At the RPBE//rev-vdW-DF2 level, the dissociation of CH2CCC* into CH2C* and C2* on the Ni/Si-terminated NiSi(111) surface precovered with 13.0 Si atoms per nm² (1.16 nm² cell) (remark: the surface itself rearranges) shows an intrinsic activation energy of the surface step, from the adsorbed reactant of 1.45 eV and an activation barrier for the back reaction starting from separately adsorbed products of 1.13 eV.

According to transition-state theory on r2SCAN+rVV10, the etch step *MoO2 + *O → MoO3(g) (the Mo is an adatom, and takes O from the terrace) on Mo(110) with 8.0×10¹⁴ O/cm² on its terrace (1.12 nm² cell) (remark: not checked against measurements; a higher saddle may lie on the way; the products lie above the transition state; the saddle may be that of another motion) has a log10 of the first-order rate constant k (s⁻¹) for crossing the barrier at 25 °C of 2.6, a log10 of the first-order rate constant k (s⁻¹) for crossing the barrier at 250 °C of 6.9 and a log10 of the first-order rate constant k (s⁻¹) for crossing the barrier at 600 °C of 9.2.

According to B3LYP-D4/C-PCM, the transition state in the aqueous cleavage of the As-O bond of As(OH)2-OAs(OH)2 (a cluster model of the native oxide of a III-V compound of As) by HF with H3O⁺ (3 further explicit waters, etchant at 1 mol/L, its parts already together, direct path with no adduct; at this point: As-F forms, As-O breaks and 2 H transfers) has an As–O distance to the leaving group of 1.981 Å, a modulus of the imaginary frequency ω_i of 182 cm^-1, a r(As–F, forming) of 2.387 Å and an angle between the incoming and leaving groups at the reaction center of 169 °.

According to PBEsol, the band of the antisymmetric C-H stretch of CH3 bonded to N (mixed with the antisymmetric C-H stretch of CH3 bonded to Si; the higher in wavenumber of 2 such; 2 modes per cell) at the reacting site after the step O-H* + SiMe3(NMe2) → O-SiMe2(NMe2)* + CH4 on OH-terminated amorphous SiO2 (4.1 OH nm⁻²) (1.5 nm² cell) (remark: one small patch, and a learned potential made the glass; the product may have lower forms) has a d_avg of the bonds involved in the stretching mode of 1.102 Å.

According to rev-vdW-DF2//r2SCAN+rVV10, the reaction CH3* + H* → CH4(g) (recombinative desorption) at the two atoms of one dimer (Ge-CH3 and Ge-H) on (001)-oriented Si with an otherwise Cl-saturated 2×1 surface reconstruction (2.36 nm² cell) (remark: r2SCAN+rVV10 missed its lab check on barriers) has an E_a of 2.20 eV and a reverse energy barrier from the product state before desorption of 1.43 eV.

At the HSE06 level, the Σ5 (210)[001] symmetric tilt grain boundary in rutile SnO2 (remark: from thin grains and few k-points, so it can be tenths of an eV off; the two grains' band edges are offset, which narrows the gap; may depend on the cell's size) shows a calculated forbidden gap of 2.77 eV, an energy of the highest occupied state relative to the bulk valence-band top of -0.01 eV and a lowest unoccupied level relative to the bulk conduction band minimum of -0.12 eV.

According to r2SCAN, the Ru_Cu + B_i defect complex in Cu in Fm-3m (108-site supercell) (remark: not checked against measurements; the lone B has another site of nearly the same energy; only an order of magnitude, with no vibrational entropy) has a log10 of the equilibrium association constant K = [XY]/([X][Y]) in dilute solution at 100 °C (pair and free-solute concentrations per host atom) of 12.4 and a log10 of the equilibrium association constant K = [XY]/([X][Y]) in dilute solution at 400 °C (pair and free-solute concentrations per host atom) of 7.2.

At the r2SCAN (VASP) level, interstitial Na at the coherent twin boundary on (111) in GaAs in F-43m (a rotation twin, charge +1, relative to its lowest site in the bulk on the polar fault's lower-energy side) (remark: not checked against measurements; uncertain by about 0.005 eV from the potential step across the fault) shows a relative energy of the site coordinated by 3 As and 3 Ga atoms, 0.1 Å from the fault centre towards the anion-terminated face of -0.434 eV, an E_site (2.9 Å from the fault midplane toward the cation face, neighbors: 4 Ga + 6 As) of -0.015 eV, a site energy at 2.9 Å from the fault center toward the anion face, next to 4 As of 0.152 eV, a relative energy of the site coordinated by 4 Ga and 6 As atoms, 3.7 Å from the fault centre towards the anion-terminated face of -0.011 eV, a relative energy of the site coordinated by 4 As, 3.7 Å from the fault centre towards the cation-terminated face of 0.156 eV and a site energy at 6.2 Å from the fault center toward the anion face, next to 4 As of 0.164 eV.

According to r2SCAN, an O atom (bonded to 3 Ga; 2.54 Å from the defect) at an O vacancy holding one H (charge -1; as H on metal; the missing O was bonded to 2 Ga and 1 Zn; nearest metals Ga at 1.2 Å, Ga at 1.8 Å, Zn at 2.5 Å, Ga at 3.3 Å and Ga at 3.3 Å) in a-GaZnO (Ga:Zn = 5:1) (remark: such values missed their lab check; a learned potential made the glass; metals trap two of the electrons, and in HSE06 such forms are almost never as stable as charge +1) has a NQCC C_Q for ¹⁷O of 5.74 MHz and an electric-field-gradient (EFG) asymmetry η of 0.41.

According to r2SCAN, the 90 O atoms in a-In–Ga–Zn–O with cation ratio In:Ga:Zn = 2:1:3 (defect-free, quenched sample 1) (remark: not checked against measurements; a learned potential made the glass) has a one-sigma scatter of initial-state 1s BE shifts among O atoms of 0.36 eV, an initial-state min(E_B) − ⟨E_B⟩ for O 1s of -1.17 eV and a maximum ΔE_B(O 1s) (initial-state, relative to the atoms' mean) of 0.59 eV.

At the ωB97M-V//ωB97X-D3(BJ) level, the gas-phase dissociative electron attachment e⁻ + HOBr → OH + Br⁻ (remark: not checked against measurements) shows a thermochemical threshold at 0 K of -1.20 eV.

According to HSE06 on r2SCAN+rVV10 geometries, a rutile-based superlattice of TiO2 and HfO2 layered parallel to the (100) plane (2 and 1 cation planes in turn, stress-free, space group Pnn2) (remark: not checked against measurements; the rutile cell can't hold a distortion that may lower it) has a calculated energy gap of 3.8 eV.

At the optB88-vdW//rev-vdW-DF2 level, the reaction Ru(C6H6)* → Ru(cyclo[CCHCHCHCHCH])* + H* on Ru(10-15) (remark: the same calculation in rev-vdW-DF2 missed its lab check; the barrier may be too low, as DFT didn't follow the whole path) shows an intrinsic activation energy of the surface step, from the adsorbed reactant of 0.99 eV.

According to ωB97X-D3(BJ), gaseous AlH2(NEtMe) (name: (ethylmethylamido)dihydridoaluminium) has an E_ZPE of 3.408 eV.

At the rev-vdW-DF2 level, the reaction CH3NHCH2CH* → CH3NHCH2C* + H* on Ni(111) (remark: not checked against measurements) shows an energy change of the surface reaction, each species adsorbed on its own of -0.23 eV.

At the r2SCAN-D4//ωB97X-D3(BJ) level, the gas-phase dissociative ionization e⁻ + Sn(tBu)(NMe2)3 → Sn(tBu)(NMe2)2⁺ + NMe2 + 2 e⁻ (remark: not checked against measurements) shows a thermochemical threshold at 0 K of 8.08 eV.

At the r2SCAN+rVV10 level, bare Ir(111) following hydrogen adsorption, 5.2 × 10¹⁴ cm⁻² H added (0.76 nm² cell) (remark: from a provisional projection) shows a mean ICOHP for H-Ir pairs where the added H binds to 1 Ir of -3.77 eV and a mean ICOBI per H–Ir bond, added H with 1 Ir neighbors of 0.63.

At the r2SCAN-D4//ωB97X-D3(BJ) level, the gas-phase dissociative electron attachment e⁻ + GeMe2(NH2) → GeMe(NH2)⁻ + CH3 (remark: not checked against measurements) shows a thermochemical threshold at 0 K of 1.37 eV.

At the DD-PBE0 on HSE06 geometries level, the complex formed by a N-for-O substitution and a vacancy on the O sublattice (NO–VO) in OZn (charge 0, spin 1/2, about Cs symmetry, nucleus: O with 4 Zn at 1.94 to 1.99 Å, 1.94 Å from the atom with the most spin, mean of 2 alike, the lower in isotropic coupling's size of 2 such) (remark: this charge is never the stable one) shows an a_iso(¹⁷O) of -15.0 MHz, an anisotropic ¹⁷O hyperfine coupling constant b (A∥ = a + 2b) of -3.38 MHz, a ¹⁷O C_Q of -0.91 MHz and a ∫(ρ↑ − ρ↓) dV over the atom's Voronoi cell of 0.022 electrons.

At the scalar-relativistic PBE0 level, the Tc + Pt system (two neutral atoms in free space) (lowest electronic state found, classical scattering by the repulsive part of the potential, by centre-of-mass energy) (remark: not checked against measurements) shows a transport cross section at 100 eV of 4.93 Å², a transport cross section at 300 eV of 3.35 Å², a transport cross section at 1000 eV of 2.00 Å² and a transport cross section at 3000 eV of 1.13 Å².

According to PBEsol, magnesium-doped ZrO2 in the polar Pca2_1 phase, Mg on 3.12% of cation sites with compensating V_O on 1.56% of O sites ((001) film at -1% biaxial strain, one quasi-random Zr31MgO63 cell, lowest unconstrained path found for polarization reversal in 32 formula units) (remark: not checked against measurements; the path passes a structure below both polar states) has a polarisation switching barrier of 28.2 meV per formula unit.

According to ωB97M-V/C-PCM//B3LYP-D4, Ge-Ge bond breaking by HF in aqueous germanium etching (cluster model Ge(GeH3)F2-GeH3) (3 further explicit waters, etchant at 1 mol/L, direct path with no adduct) (remark: this method missed its lab check; the vibrations don't confirm a saddle) has a Gibbs energy of the first transition state relative to the separated reactants (Ge-F forms, Ge-Ge breaks and 2 H transfers, 25 °C) of 155.3 kJ/mol.

At the ωB97M-V/C-PCM//B3LYP-D4 with no outer waters and a literature proton hydration energy level, the reaction [Fe(NH2OH)(H2O)5]³⁺ ⇌ [Fe(NH2O)(H2O)5]²⁺ + H⁺ in aqueous solution (ligand, in any protonation state: hydroxylamine) (remark: the same calculation in ωB97M-V/SMD missed its lab check; a ligand is largely a radical, so the oxidation state is only formal) shows an acid ionization constant (pK_a) at 25 °C of -19.1.

According to RPBE//r2SCAN+rVV10, the reaction EtOH → C2H5O* + H* (by C-H scission; EtOH = ethanol) on bare Pt(111) (1.07 nm² cell) (remark: r2SCAN+rVV10 missed its lab check on barriers; its electronic state is in doubt) has a barrier height measured from the adsorbed state of 0.61 eV and a transition-state energy relative to the separated reactants of 0.78 eV.